Simulation summary

Task: estimate the DFT-r2SCAN result for CdSe (space group F-43m) (in shear on (111) along [1-10], other stresses relaxed).
Answer: Cd-Se bond length (most elongated bond of this type) under a shear strain of 36.8% 2.712 Å and Cd-Se bond length (most elongated bond of this type) under a shear strain of 38.5% 2.717 Å